Calculated properties

Mg5TiO10B2 [Pmc21] by r2SCAN meta-GGA => average QTAIM charge of Mg 1.75 e, average QTAIM charge of Ti 2.35 e, average QTAIM charge of B 2.41 e, average QTAIM charge of O -1.59 e
MgRuIn4 [I4/mcm] by r2SCAN meta-GGA => average QTAIM charge of Mg 1.56 e, average QTAIM charge of Ru -1.30 e, average QTAIM charge of In -0.06 e
VCr2Mn [F-43m] by r2SCAN meta-GGA => average QTAIM charge of V 0.55 e, average QTAIM charge of Cr -0.03 e, average QTAIM charge of Mn -0.49 e
Pt5Mn2Ge [Pbam] by r2SCAN meta-GGA => average QTAIM charge of Mn 1.09 e, average QTAIM charge of Pt -0.57 e, average QTAIM charge of Ge 0.66 e
C7H5BrN2S [P-1] by r2SCAN+rVV10 => average QTAIM charge of C 0.24 e, average QTAIM charge of H 0.13 e, average QTAIM charge of N -1.33 e, average QTAIM charge of S 0.37 e, average QTAIM charge of Br -0.05 e
Au2Fr2P2Se6 [C2/m] by r2SCAN+rVV10 => average QTAIM charge of Fr 0.82 e, average QTAIM charge of Au -0.04 e, average QTAIM charge of P 0.42 e, average QTAIM charge of Se -0.40 e
YCu2Se3 [C2/m] by r2SCAN meta-GGA => average QTAIM charge of Y 1.89 e, average QTAIM charge of Cu 0.40 e, average QTAIM charge of Se -0.90 e
Ta3InO9 [P21/m] by r2SCAN meta-GGA => average QTAIM charge of In 2.05 e, average QTAIM charge of Ta 3.05 e, average QTAIM charge of O -1.24 e
Ni2GaAs [P21/c] by r2SCAN meta-GGA => average QTAIM charge of Ni -0.10 e, average QTAIM charge of Ga 0.39 e, average QTAIM charge of As -0.20 e
NbPd2Pt4 [C2/m] by r2SCAN meta-GGA => average QTAIM charge of Nb 1.67 e, average QTAIM charge of Pd -0.20 e, average QTAIM charge of Pt -0.32 e
PuSrNa2F8 [I-4m2] by r2SCAN+U => average QTAIM charge of Na 0.92 e, average QTAIM charge of Sr 1.72 e, average QTAIM charge of Pu 2.79 e, average QTAIM charge of F -0.79 e
AuNiSe2 [R-3m] by r2SCAN meta-GGA => average QTAIM charge of Ni 0.59 e, average QTAIM charge of Au 0.03 e, average QTAIM charge of Se -0.31 e